First-principles data

r²SCAN run on Ag4ZnGa5 (C2/m) finished: elastic constant (C46) = 0.7 GPa
r²SCAN run on RaCaSi (P4/nmm) finished: energy of formation = -0.46 eV/atom
r2SCAN+U run on AgNi2GaF8 (Cmmm) finished: hole mass (along b) = 1.4 m_e, hole mass (along c) = 8.0 m_e
r²SCAN run on Mn2TaAl (P4/mmm) finished: electrons per atom (filled shells, Mn 3d) = 5.8, band centre from the Fermi level (filled shells, Mn 3d) = -2.49 eV, electrons per atom (filled shells, Ta 5d) = 4.1, band centre from the Fermi level (filled shells, Ta 5d) = -2.62 eV, electrons per atom (filled shells, Al 3p) = 2.6, band centre from the Fermi level (filled shells, Al 3p) = -3.39 eV
r2SCAN+rVV10 run on Cs4LaCe3Se8 (R-3m) finished: electrons per atom (filled shells, Ce 4f) = 1.2, band centre from the valence band top (filled shells, Ce 4f) = -0.24 eV, electrons per atom (filled shells, Se 4p) = 4.8, band centre from the valence band top (filled shells, Se 4p) = -2.55 eV
r²SCAN run on La2AgN (Cmcm) finished: bulk modulus = 72 GPa
r²SCAN run on 14H-silicon carbide finished: shear modulus = 203 GPa, Young's modulus = 469 GPa, Poisson ratio = 0.16, density = 3.22 g/cm³, hydrostatic bulk modulus = 228 GPa, universal anisotropy index = 0.11; vs measured: SiC (6H, 15R and 3C mixture): density 3.22 g/cm³ (ceramic, hot-pressed, mixed polytypes); SiC (phase not stated): Poisson's ratio 0.16 (engineering ceramic), bulk modulus 213 GPa (ceramic); SiC (phase not stated, 4-layer polytype): Young's modulus 428 GPa (ceramic, 298 K, densified with 1.65 wt% Al at 2200 C, mixed 4H/6H/15R polytypes); SiC (α, P63mc): shear modulus 197 GPa
r2SCAN+rVV10 shifted to the HSE06 gap run on ZrTeS4 (Pmn21) finished: refractive index at 589 nm (along a) = 5.26, refractive index at 589 nm (along b) = 5.19, refractive index at 589 nm (along c) = 3.22
r²SCAN run on KGd(SO4)2 (P-1) finished: magnetisation = 0.50 T
r²SCAN run on Fe3Zn5 (Cmmm) finished: elastic constant (C11) = 164 GPa, elastic constant (C12) = 92.5 GPa, elastic constant (C13) = 129 GPa, elastic constant (C22) = 180 GPa, elastic constant (C23) = 91.8 GPa, elastic constant (C33) = 164 GPa
r²SCAN run on Ir2CuZn3 (Cmmm) finished: mean Bader basin volume (Ir) = 18.2 Å³, mean Bader basin volume (Cu) = 12.1 Å³, mean Bader basin volume (Zn) = 10.3 Å³
r²SCAN run on ThPt2Ge2 (P4/nmm) finished: absorption of a small sphere in water (400 to 700 nm) = 15 μm²/μm³, absorption of a small sphere in water (700 to 1350 nm) = 6.4 μm²/μm³
r²SCAN run on MnNiCuAl (F-43m) finished: unscreened plasma energy of free electrons = 6.94 eV, lowest plasmon = 15.69 eV, plasmonic quality −ε1/ε2 at 633 nm = 0.23, sunlight absorbed by an opaque piece = 36 %, daylight through a 10 nm film = 38 %, mean interband ε2 from 800 to 2500 nm = 14
r²SCAN run on La3ZnGe (P-1) finished: electrons per atom (filled shells, Ge 4s) = 1.4, band centre from the Fermi level (filled shells, Ge 4s) = -7.81 eV, electrons per atom (filled shells, Ge 4p) = 2.9, band centre from the Fermi level (filled shells, Ge 4p) = -1.66 eV
r2SCAN + SOC run on BaGeMoO6 (P312) finished: valence spin splitting = 34 meV, valence spin splitting coefficient α = 0.17 eV Å, conduction spin splitting = 0.00 meV
r²SCAN run on Pd2Pt5In (Pbam) finished: quadrupole coupling size (In) = 45.2 MHz, highest NQR line (In) = 7.47 MHz
r²SCAN run on anhydrite-type sodium perchlorate finished: energy of formation = -0.65 eV/atom; vs measured: formation enthalpy -92.18 kcal/mol (orthorhombic, 298 K)
r2SCAN+U run on ScCrTaO6 (P42nm) finished: field gradient Vzz (Sc) = 2.79 ×10²¹ V/m², field gradient's asymmetry (Sc) = 0.64, quadrupole coupling size (Sc) = 14.8 MHz, highest NQR line (Sc) = 3.04 MHz, field gradient Vzz (Cr) = -8.60 ×10²¹ V/m², field gradient's asymmetry (Cr) = 0.18
r²SCAN run on CaLaPd2In4 (Amm2) finished: electrons per atom (filled shells, La 5d) = 2.2, band centre from the Fermi level (filled shells, La 5d) = -2.51 eV, electrons per atom (filled shells, La 4f) = 0.2, band centre from the Fermi level (filled shells, La 4f) = -1.82 eV, electrons per atom (filled shells, Pd 4d) = 9.3, band centre from the Fermi level (filled shells, Pd 4d) = -3.35 eV
r2SCAN+U+rVV10 shifted to the HSE06 gap run on Cs3ZnMn2Cl9 (R3m) finished: refractive index at 589 nm (across c) = 1.79, refractive index at 589 nm (along c) = 1.81
r²SCAN run on FeNiAl2 (P4/mmm) finished: mean Bader charge (Fe) = -1.84 e, mean Bader charge (Ni) = -1.73 e, mean Bader charge (Al) = 1.79 e
r²SCAN run on Ti4CoRh (P4/mmm) finished: permittivity at 633 nm (ε1) = 4.1, permittivity at 633 nm (ε2) = 33
r²SCAN run on ordered Rb0.125Li0.875Ge (P63mc) finished: energy of formation = -0.27 eV/atom
r2SCAN shifted to the HSE06 gap + SOC run on LaBiS3 (P21/c) finished: refractive index at 589 nm (at 23° from c) = 3.37, refractive index at 589 nm (along b) = 4.07, refractive index at 589 nm (at 28° from a) = 4.08